DFT results

Ir5AuZn6 in Immm by r²SCAN -> DOS(EF) (with SOC) 0.42 per eV per atom